Compound & Symmetry & Case & Theory & Remark & Result & lab value \\
\hline
SnO (stannous oxide) & Fm$\bar{3}$m, No. 225 & without spin polarization & r2SCAN & - & density 6.84 g/cm³; cohesive energy 3.79 eV/atom; states at Fermi level 0.023 per eV per atom & SnO (black tetragonal, P4/nmm): density = 6.32 g/cm³; SnO (tetragonal, P4/nmm): cohesive energy = 4.3188 eV per atom (0 K) \\
ZnSc3N2 & P63/mmc & neutral N vacancy, N-rich & r2SCAN & - & formation energy 4.66 eV & - \\
RbErHgTe3 & Cmcm & - & HSE06 & 4f levels left out & calculated band gap 1.63 eV & - \\
wurtzite gallium(III) nitride & P6$_{3}$mc, No. 186 & substitutional Zr on the Ga site (Zr$_{\mathrm{Ga}}$) & a hydrogen-like model (on r2SCAN's band mass) & a hydrogen-like estimate & defect's donor level, below the conduction-band bottom 0.03 eV; defect's deepest level, from the nearer band edge 0.03 eV & - \\